crystal	system	method	remark	result
amorphous InGaZnO4 (cooled at 3 K/ps)	O atom (bonded to 3 In and 1 Zn; 3.42 Å from the defect) at an O vacancy holding one H (charge +1; as H on metal; the missing O was bonded to 2 In and 1 Ga; nearest metals Ga at 1.9 Å, In at 2.0 Å, In at 2.4 Å, Ga at 3.3 Å and Zn at 3.4 Å)	HSE06 on r2SCAN geometries	such values missed their lab check; a learned potential made the glass	¹⁷O quadrupolar coupling constant C_Q 2.79 MHz
amorphous InGaZnO_x (In/Ga/Zn molar ratio 2/1/1)	O atom (bonded to 2 In and 1 Ga; 3.75 Å from the defect) at an O vacancy (charge 0; the missing O was bonded to 2 In and 1 Ga; nearest metals Ga at 1.6 Å, In at 1.7 Å, In at 2.2 Å, Zn at 3.8 Å and In at 3.9 Å)	LAK on r2SCAN geometries	such values missed their lab check; a learned potential made the glass	¹⁷O quadrupolar coupling constant C_Q 4.66 MHz
amorphous Ga-Zn oxide (Ga:Zn = 5:1)	O atom (bonded to 3 Ga; 3.24 Å from the defect) at an O vacancy holding one H (charge -1; as H on metal; the missing O was bonded to 3 Ga; nearest metals Ga at 1.5 Å, Ga at 1.7 Å, Ga at 2.1 Å, Ga at 3.2 Å and Ga at 3.4 Å)	DFT (r2SCAN)	such values missed their lab check; a learned potential made the glass; metals trap two of the electrons, and in HSE06 such forms are almost never as stable as charge +1	¹⁷O quadrupolar coupling constant C_Q 4.18 MHz; asymmetry ηQ of the quadrupole coupling tensor 0.81
amorphous InGaZnO_x (In/Ga/Zn molar ratio 4/2/3)	O atom (bonded to 2 In and 1 Zn; 3.24 Å from the defect) at an O vacancy (charge 0; the missing O was bonded to 1 In, 1 Ga and 1 Zn; nearest metals Ga at 1.6 Å, Zn at 1.7 Å, In at 2.3 Å, In at 3.0 Å and Zn at 3.1 Å)	LAK on r2SCAN geometries	such values missed their lab check; a learned potential made the glass	¹⁷O quadrupolar coupling constant C_Q 5.16 MHz